Simulation summary

LAK on r2SCAN geometries gives an H atom (neighbours In at 1.78 Å (which has 4 O), Zn at 1.80 Å (4 O); nearest O at 2.55 and 2.70 Å) at an O vacancy holding one H (charge +1; as H on metal; the missing O was bonded to 2 In, 1 Ga and 1 Zn; nearest metals In at 2.0 Å, Zn at 2.2 Å, In at 2.8 Å, Ga at 3.3 Å and Ga at 3.5 Å) in amorphous InGaZnO4 (cooled at 270 K/ps) (remark: such values missed their lab check, which had only other elements; a learned potential made the glass; includes a lasting rearrangement of the glass) a ²H quadrupole coupling constant C_Q of 0.075 MHz and an EFG asymmetry parameter η of 0.12.